DFT results

We ran SevenNet-0+D3(BJ) (machine-learned potential) on ordered LiTa0.5Nb0.5O3 (space group #146) and found that its formation energy is -2.67 eV per atom. When Sn2HfGeN4 (space group #8) is calculated with PBEsol (remark: doubtful), the formation energy is -0.45 eV per atom. We ran PBE on YSc3Cu4 (space group #229) and found that its formation energy is -0.25 eV per atom. We ran PET-OMAD-S (machine-learned potential) on RbBa2PCl2 (space group #187) and found that its formation energy is -1.69 eV per atom. We ran PBE on AlInBPAs2 (space group C2221) and found that its formation energy is -0.07 eV per atom. When Cu3In2AlO6 (space group #12) is calculated with MACE-MPA-0 (machine-learned potential), the formation energy is -1.56 eV per atom. We ran PBE on ordered NbAs0.625P0.375 (space group #1) and found that its formation energy is -0.81 eV per atom. We ran PET-OMat-S (machine-learned potential) on WMo2AlN4 (space group #8) and found that its formation energy is -0.44 eV per atom. We ran r2SCAN on ScInO3 (space group #161) (remark: doubtful: it includes the strain energy of another functional's geometry) and found that its formation energy is -2.84 eV per atom. When C54-TiSi2 is calculated with PBE, the formation energy is -0.55 eV per atom. As measured, it has a formation enthalpy of -42.9 kcal/mol (orthorhombic). When Zn2Cd4Se3Te3 (space group #8) is calculated with PET-MAD-S 1.6 (machine-learned potential), the formation energy is -0.67 eV per atom. We ran PBEsol on a 2D sheet of HfZr2SeS5 and found that its formation energy is -1.55 eV per atom. We ran PBE+D3(BJ) on a sheet of HfZrTiS6 (space group R3) (1 layer) and found that its formation energy is -1.49 eV per atom. We ran PBE+D3(BJ) on a sheet of Bi2InSb3Te9 (space group Cm) (1 layer) and found that its formation energy is -0.09 eV per atom. We ran PET-OMat-S+D3(BJ) (machine-learned potential) on a sheet of Ga3P3H2 (space group R3m) (1 layer) and found that its formation energy is -0.18 eV per atom. When K2ZrF6 (space group #15) is calculated with r2SCAN (remark: doubtful: it includes the strain energy of another functional's geometry), the formation energy is -3.71 eV per atom.